ordered Mg$_{0.25}$Hg$_{0.75}$S$_{0.5}$Se$_{0.5}$ (R3m)
functional: PBE0-1/3
calculated minimum direct energy gap: 1.665 eV

rock-salt RbF (Fm-3m), +2% uniaxial strain along [110]
functional: GW (G0W0@PBEsol)
calculated minimum direct energy gap: 9.113 eV
observed: unstrained RbF (NaCl structure, Fm-3m): band gap = 10.3 eV

Cs$_3$RbOCl$_2$ (Immm)
functional: HSE06
calculated minimum direct energy gap: 1.730 eV

Cu$_2$CdGeS$_3$Te (Cm)
functional: r2SCAN
calculated minimum direct energy gap: 0.503 eV